Computed values

Within HSE06 hybrid DFT, TiMo3 [No. 225] (under 5 GPa) is found to have a bulk modulus of 263 GPa. NaLaZr2O6 [No. 146] was studied in SevenNet-0+D3(BJ) (machine-learned potential), where its bulk modulus equals 131 GPa. Within DFT (PBEsol), Fe5Pt4Ni [P4/mmm] is found to have a bulk modulus of 227 GPa. Ti3SiC [Cmcm] was studied in SevenNet-l3i5 (machine-learned potential), where its bulk modulus equals 162 GPa. SnMg4O5 [No. 139] was studied in MACE-MPA-0 (machine-learned potential), where its bulk modulus equals 100 GPa. Within DFT (PBEsol), IrPTe [No. 14] is found to have a bulk modulus of 161 GPa. Mn3Pt12Cu [No. 123] was studied in r2SCAN meta-GGA, where its bulk modulus equals 232 GPa. Within PET-OMat-S+D3(BJ) (machine-learned potential), Ca2LaInS4 [No. 74] (Imma site ordering, fraction of unlike pairs = 62%) is found to have a bulk modulus of 51 GPa. Within PET-OMat-S (machine-learned potential), BaMoSe3 [No. 221] is found to have a bulk modulus of 64 GPa. CaIn2Bi2 [No. 194] was studied in r2SCAN meta-GGA, where its bulk modulus equals 36 GPa. CoPt2Pd3 [No. 155] was studied in SevenNet-0 (machine-learned potential), where its bulk modulus equals 184 GPa. Sc4RuFe [I422] (at 4 GPa) was studied in HSE06 hybrid DFT, where its bulk modulus equals 111 GPa. Within HSE06 hybrid DFT, CdSbS2Cl [No. 12] is found to have a bulk modulus of 26 GPa. Ta3Mn8Mg [No. 156] was studied in MACE-MPA-0 (machine-learned potential), where its bulk modulus equals 189 GPa. In experiments on TaC (Fm-3m), the bulk modulus is 330 GPa. Within PET-OMAD-S (machine-learned potential), TaC [No. 194] is found to have a bulk modulus of 254 GPa. Within MACE-MPA-0 (machine-learned potential), Cs2TiWN4 [No. 82] is found to have a bulk modulus of 64 GPa. Within PET-OMAD-S (machine-learned potential), MgCdHg2S4 [No. 25] (lattice fixed to that of MgCdHg2Se4) is found to have a bulk modulus of 31 GPa. In the lab, Kr (fcc, Fm-3m) shows a bulk modulus of 3.5 GPa (low temperature). Within MACE-MPA-0+D3(BJ) (machine-learned potential), Kr [No. 225] is found to have a bulk modulus of 2 GPa. Zr2BiAs [No. 166] was studied in HSE06 hybrid DFT, where its bulk modulus equals 104 GPa. Within SevenNet-0 (machine-learned potential), TlIrCrO6 [No. 149] is found to have a bulk modulus of 82 GPa. Gd2Au2In [No. 127] was studied in PET-OMat-S (machine-learned potential), where its bulk modulus equals 69 GPa. Within DFT (PBEsol), GaBN2 [No. 115] is found to have a bulk modulus of 264 GPa. Within SevenNet-0+D3(BJ) (machine-learned potential), BaPbCl [No. 166] is found to have a bulk modulus of 31 GPa. BaSrTe2O8 [No. 164] was studied in r2SCAN meta-GGA, where its bulk modulus equals 47 GPa. Within DFT (PBEsol), FeRuPtAu5 [Pmm2] is found to have a bulk modulus of 195 GPa. Within HSE06 hybrid DFT, CaMnAl6 [No. 123] (remark: doubtful) is found to have a bulk modulus of 63 GPa. Within r2SCAN meta-GGA, Ba2PtCu [R3m] is found to have a bulk modulus of 19 GPa. Pt2Ti3Al5 [No. 123] was studied in MACE-MPA-0 (machine-learned potential), where its bulk modulus equals 149 GPa. Within r2SCAN meta-GGA, Sr2AgMg [P21/m] is found to have a bulk modulus of 23 GPa. Sr2RuRhO6 [No. 148] was studied in CHGNet 0.3.0 (machine-learned potential), where its bulk modulus equals 146 GPa. In the lab, Li (bcc, Im-3m) shows a bulk modulus of 11.6 GPa (298 K). Li [Fm-3m] was studied in MACE-MPA-0 (machine-learned potential), where its bulk modulus equals 13 GPa. Co3Ni5Al4 [No. 156] was studied in SevenNet-l3i5 (machine-learned potential), where its bulk modulus equals 183 GPa.